Computed values

compound & symmetry & case & theory & remark & result \\
\hline
Hf5 Se7 Te3 & #156 & neutral tellurium vacancy defect ($\mathrm{v_{Te}}$) (site 1 of 3), periodic cell with 45 atoms & rVV10 & - & density of states within about 0.4 eV of the Fermi level 0.326 states/eV per atom \\
Al2 Ca1 La1 Si2 & #164 & zirconium on the calcium site ($\mathrm{Zr_{Ca}}$), substituted fraction x = 1/4 & r²SCAN & - & density of states within about 0.4 eV of the Fermi level 0.345 states/eV per atom \\
I2 La2 O8 Sb3 Y1 & #107 & - & SevenNet-l3i5 (machine-learned potential) & - & energy of formation -2.23 eV/atom \\
δ-molybdenum mononitride & #186 & palladium on the molybdenum site ($\mathrm{Pd_{Mo}}$) (site 1 of 2), substituted fraction x = 1/16 & r²SCAN & - & density of states within about 0.4 eV of the Fermi level 0.379 states/eV per atom \\
CuNiV2O7 & Cc & - & r2SCAN+rVV10 & - & volume 13.0 Å³/atom \\
Al4 La2 Si1 Sn3 & #38 & - & HSE12s+SOC & - & volume 23.6 Å³/atom \\
Ba1 Cu2 Te2 & #62 & (010) facet, slab thickness = 8.8 Å & HSE06 & - & mean distance to the nearest neighbour 2.746 Å; distance between the film's outermost nuclei 7.358 Å; shortest distance between two atoms 2.593 Å \\
Cu2GeS3 & Imm2 & (100) surface, 3.7 Å film & HSE06 & - & ionization energy 5.66 eV \\
Bi3 Br2 Na1 O4 & #38 & (110) facet, slab thickness = 5.9 Å & r2SCAN+D4 & doubtful: it includes the strain energy of another functional's geometry & surface energy 0.69 J/m2 \\
Bi2 Sb1 Sc1 Se6 & #8 & 2D slab, 2L & HISS & - & computed smallest direct gap 1.566 eV \\
SrPdIn & Pnma & - & r²SCAN & - & density of states within about 0.4 eV of the Fermi level 0.499 states/eV per atom \\
Ni3 O6 Tl1 & #12 & - & r²SCAN & - & energy of formation -0.95 eV/atom \\
Cl2 Cs1 Tl1 & #160 & - & DD-r2SCANH & - & computed widest gap near the Fermi level 5.826 eV; computed gap between filled and empty levels 5.826 eV \\
Al8 As1 P7 & #38 & gallium on the aluminum site ($\mathrm{Ga_{Al}}$) (site 6 of 6), substituted fraction x = 1/16 & HSE06 & doubtful: it includes the strain energy of another functional's geometry & substitution energy 0.45 eV \\
Pb7 S2 Te5 & #2 & aluminum on the lead site ($\mathrm{Al_{Pb}}$) (next to 6 Te), substituted fraction x = 1/14 & OFR2 & doubtful: it includes the strain energy of another functional's geometry & substitution energy 0.74 eV \\
Ge1 Ni6 Te2 & #107 & (100) facet, slab thickness = 7.4 Å & HSE06 & - & computed band gap 0.00 eV \\